Calculations on an O atom (neighbours Ga at 1.89 Å (which has 3 O), Ga at 1.97 Å (4 O), In at 2.12 Å (5 O); 2.36 Å from the defect) at an O vacancy (charge +1; the missing O was bonded to 2 In, 1 Ga and 1 Zn; nearest metals Ga at 1.8 Å, Zn at 2.3 Å, In at 2.4 Å, In at 3.1 Å and Ga at 3.7 Å) in low-density amorphous InGaZnO4 (5.24 g/cm³) with r²SCAN (remark: a learned potential made the glass; this form is never the stable one in HSE06) yield a site-projected s spin magnetisation (PAW sphere) of 0.011 electrons and a p-projected spin density integrated over the atomic PAW sphere of 0.053 electrons.
With r2SCAN+rVV10, we obtain for monoclinic Hf0.5Zr0.5O2 (P21/c) alloyed with Si at 18.8% of the metal sites (fully relaxed, single Hf13Zr13Si6O64 SQS) (remark: the monoclinic phase is strongly distorted) a monoclinic β angle of 96.8 deg and a volume/cation of 33.59 Å³.
Calculations on the Cd + Cs system (two neutral atoms in free space) (lowest electronic state identified) with scalar-relativistic r2SCAN yield an energy of the highest occupied orbital at an internuclear distance of 3.75 Å of -2.29 eV.
Calculations on N on the O site in alpha-gallium sesquioxide (net charge -1 per defect, number density 1 x 10^20/cm^3, scattering by free charge carriers excluded) with HSE06 (partly with r2SCAN force constants) + T-matrix and Boltzmann transport (remark: the same calculation in r2SCAN missed its lab check on dopants that give free carriers; the defect's scattering is probably a little low) yield a mean phonon-defect scattering rate at 1.5 THz (force-constant perturbation only) of 0.13 ns⁻¹, a mean phonon-defect scattering rate at 2 THz (force-constant perturbation only) of 0.56 ns⁻¹, a mean phonon-defect scattering rate at 3 THz (force-constant perturbation only) of 7.3 ns⁻¹, a mean phonon-defect scattering rate at 4 THz (force-constant perturbation only) of 31 ns⁻¹, a mean phonon-defect scattering rate at 6 THz (force-constant perturbation only) of 22 ns⁻¹ and a mean phonon-defect scattering rate at 8 THz (force-constant perturbation only) of 47 ns⁻¹.
Calculations on cyclo[CH(CH3)CH2CH2CH2CH2]* + * → cyclo[C(CH3)CH2CH2CH2CH2]* + H* over Ru(0001) with optB88-vdW//rev-vdW-DF2 (remark: the same calculation in rev-vdW-DF2 missed its lab check) yield a reaction barrier measured from the adsorbed reactant of 0.92 eV and a saddle-point energy with respect to the gaseous reactant of 0.07 eV.
Calculations on a substitutional chlorine impurity (Cl_O) in amorphous In-Ga-Zn-O of composition In:Ga:Zn = 3:2:1 (relative to half a molecule each of Cl2 and O2, electron chemical potential at the CBM, O site with original nearest neighbours Ga at 1.88, 1.89 Å and In at 2.25, 2.29 Å) with r²SCAN (remark: a learned potential made the glass; not checked against measurements; one site in one model) yield an energy of formation for charge state +1 of 2.62 eV and an energy of formation for charge state -1 of 3.44 eV.
Calculations on La4Si4I3 (C2/m) (r2SCAN structure, axes b < c < a) with HSE (remark: without dispersion, so weakly bound layers or chains may lie too far apart) yield a ⟨v_F⟩ of 4.73 ×10⁵ m/s.
With HSE06-D3(BJ)//r2SCAN+rVV10, we obtain for the reaction Mo(CO)6 → MoC6O6(NH2)* (in which the surface's Si-N bond parts, with what it took from the surface in brackets) at a full inhibitor layer of hexafluoroacetylacetone (enol) (bound by Hhfac + NH2* → C5HO2F6* + NH3; 1.7 per nm²) on amorphous Si3N4 with 4.3 NH2 and 4.3 NH per nm² (1.16 nm² cell) (remark: not checked against measurements; its edge-sharing tetrahedra may be unusually reactive; one patch of a glass that a learned potential made; the slab has a lower form) an energy of the transition state with respect to the separated reactants of 1.28 eV, an E_TS − E_IS, with the adsorbed state as initial state (IS) of 1.68 eV, a ΔE‡ shift of the TS level by the inhibitor (inhibited − uninhibited, best site on each) of 0.40 eV and a reaction energy before product desorption, relative to the separated reactants of -0.09 eV.
With r²SCAN, we obtain for the H–P complex (H_i–P_N) in gallium mononitride (charge +1, Cs symmetry, local vibrational mode: the highest of 6 found about its light atoms, mainly a stretch of N-H) (remark: the structure may be metastable in r2SCAN; the neighbours' giving way would lower it by roughly 2%) an anharmonic fundamental frequency in the independent-mode approximation of 3115 1/cm, an anharmonic wavenumber of the first overtone of 6044 1/cm, an anharmonic fundamental ν_01 after H → D isotopic substitution of 2308 1/cm, an anharmonic H/D frequency ratio of 1.350 and a relative anharmonic shift from the harmonic wavenumber of -5.6 %.
Calculations on O hopping between interstitial positions in columbium (Im-3m, no. 229) (rate-limiting transition state for 3D diffusion, O adjacent to 4 Nb) with r²SCAN (remark: rough, from a coarse k-mesh) yield a defect relaxation volume of 10.3 Å³.
With HISS, we obtain for a Si dangling bond (backed by three Si, a model of the Pb1 centre) with Al in place of the Si near the interface of SiO2/Si(001) (depth in Si = 0.7 Å, relative to interface 2) (remark: one site in one model; shallow levels aren't counted) a charge state stable for all Fermi levels in the Si band gap of 0.00 e.
Calculations on a C atom (bonded to 3 H and O) of intact adsorbed SiMe3(OMe) on pristine W(110) (coverage = 0.88/nm2) with r2SCAN ΔSCF on r2SCAN+rVV10 geometries (remark: not checked against measurements) yield a core-level C 1s binding-energy shift (relative to C bonded to 3 H and O in gaseous SiMe3(OMe), after adding the adsorbate-free surface's work function) of -0.80 eV, an initial-state part of the C 1s shift (relative to C bonded to 3 H and O in gaseous SiMe3(OMe), after adding the adsorbate-free surface's work function) of 1.93 eV and a final-state (screening) part of the C 1s shift (relative to C bonded to 3 H and O in gaseous SiMe3(OMe), after adding the adsorbate-free surface's work function) of -2.73 eV.
With r2SCAN+rVV10//rev-vdW-DF2, we obtain for the reaction Rh(acac)* + O* → Rh(CH3C(O)CHC(CH2)O)* + OH* on Rh(211) (acac: acetylacetonate) (remark: this method puts whole depositions too far uphill; the slab's lower magnetic state isn't used) a reaction energy with each species adsorbed separately of -0.80 eV.
With RPBE//rev-vdW-DF2, we obtain for the reaction CH2C(C)O* → CHC(C)O* + H* on Mo(110) a reaction barrier measured from the adsorbed reactant of 1.14 eV.
Calculations on an ordered monolayer of the silanetriol C2H8O3Si (O-H* + R-Si(OH)3 → O-Si(OH)2R* + H2O, R = ethyl) on α-cristobalite SiO2(101) slab with a single-silanol surface coverage of 4.9 per nm² (2-molecule cell, 4.9 molecules/nm²) with rev-vdW-DF2 (remark: this kind of calculation missed its lab check; the silanes aren't cross-linked) yield a molecular layer thickness, taken as the vertical distance from the uncoated surface's top atom to the layer's top atom, H not counted of 4.1 Å.
With a mean-field microkinetic model on r2SCAN+rVV10//rev-vdW-DF2 (worse than guessing on published processes), we obtain for thermal ALD growth of IrSi on the Si-terminated IrSi(011) surface (indexed with b < a < c) from sequential pulses of Ir(acac)(CO)2 and then SiH2I2 (doses: 10 Pa for 2 s then 100 Pa for 10 s, with 5 s purges, acac: acetylacetonate) (remark: this model missed its lab check; growth from the precursor alone may be false; the precursor already loosens a ligand as it lands; the model has no sink for the precursor's carbon, so any that stays limits growth; some by-products' volatility is assumed; saturation is unsure, as dense layers rebuild the surface; no growth of IrSi, with solid SiO2 favoured; that may be false, as this functional puts deposition too far uphill; not yet steady) a net Ir atom uptake per ALD cycle at 100 °C of 0.00 atoms/nm² and a net Si atom uptake per ALD cycle at 100 °C of 0.00 atoms/nm².